DFT results

## Mn6Rh2Zn5 in I-42m
DFT-PBE results
largest spin moment on one atom: 3.390 μB

## CuF in I4/mmm
AM05 results
remark: doubtful: it includes the strain energy of another functional's geometry
energy of formation: -0.73 eV per atom

## AgNS3 in R3c
DFT-PBE results
energy of formation: 0.40 eV per atom

## SnSi6C7 in R3m, +3% equibiaxial strain in (0001)
DFT-PBEsol results
hole mass (harmonic mean over directions): 0.640 m_e
energy relative to the unstrained cell: 30.54 meV/atom
mean in-plane stress, positive in tension: 13.94 GPa

## CdHgZn2S4 in Cm, -2% biaxial strain in the (100) plane
DFT-PBE results
mean electron mass: 0.12 electron masses

## VMoC2 in R-3m
SevenNet-l3i5 (machine-learned potential) results
energy of formation: -0.18 eV per atom

## CdMg2CuO4 in Pm
PET-OMat-S (machine-learned potential) results
volume: 13.2 Å³ per atom

## MgCd2S3 in P63mc, +1% equibiaxial strain in (10-10)
PET-MAD-S 1.6 (machine-learned potential) results
volume: 24.7 Å³ per atom